Computed values

| Compound | Space group | Case | Theory | Remark | Calculated band gap [eV] | expt. |
|---|---|---|---|---|---|---|
| Al₂NP | Pmn2₁ | +1.5% isotropic strain within the (001) plane | GW (G0W0@r2SCAN) | - | 1.48 | - |
| Si₃Sn | P4̄m2 | uniaxial [100] strain of -1.5% | revM11 | - | 4.24 | - |
| CsAuZnSe2 | Cmme | +1.12% shear strain between [001] and [100] | r2SCAN+D4 | - | 2.24 | - |
| Hg₄MgSe₅ | I4̄ | - | QSGW | - | 0.81 | - |
| AgCaCoH6 | F-43m | - | SCAN0 | - | 4.57 | - |
| HfGe2N4 | I-42d | - | r2SCAN+D3(BJ) | - | 3.16 | - |
| AlCuLa | P4/nmm | - | DFT-HSE06 | - | 0.00 | - |
| Co₃Si | Pm3̄m | -0.75% isotropic strain within the (111) plane | DFT-HSE06 | - | 0.00 | unstrained Co3Si (phase not stated): band gap 0 eV (metallic, no gap) |
| BaC₂Fe₂ | I4/mmm | -1.5% isotropic strain within the (001) plane | DFT-HSE06 | - | 0.00 | - |
| GeMnZn | P4/nmm | - | r2SCAN+SOC | not the ground state | 0.00 | - |
| PbRu | Pm3̄m | lattice fixed to that of RuSn | DFT-HSE06 | - | 0.00 | - |
| PtS₂Se₂Sn | C2/m | under uniaxial strain of +1.6% in the [001] direction, other dimensions fixed | PBE0 | - | 1.66 | - |
| CdMg4SSe4 | I-4m2 | - | GW (G0W0@HSE06) | - | 3.78 | - |
| Cd₂OS | I4̄2d | - | DFT-HSE06 | - | 1.32 | - |
| InN₅Sc₄ | I4/m | - | DFT-HSE06 | - | 1.99 | - |
| GaMn | Cmcm | [100]–[010] shear strain: +3.6% | PBEsol+DMFT | - | 0.00 | - |
| AuBiCsRb | Ama2 | - | DFT-r2SCAN | - | 1.15 | - |
| BaZnTe2O7 | Ama2 | at 2.5 GPa | DD-r2SCANH | - | 4.55 | - |
| AlAs₄Ga₃ | Pm | - | LAK | - | 1.51 | Ga0.75Al0.25As (alloy, F-43m): band gap 1.81 eV (film, 300 K, direct, reflectivity) |
| N₂NbV | Imm2 | - | OFR2 | - | 0.00 | - |
| Ga2AlInN2As2 | Pm | - | optB88-vdW | - | 0.00 | - |
| SeSr₃Te₂ | P3̄m1 | - | MS2 | - | 2.08 | - |
| Ca4Se3Te | I4/mmm | - | ωB97X | - | 7.14 | - |
| BrNaO₆Pd | P312 | - | DFT-PBEsol | - | 1.32 | - |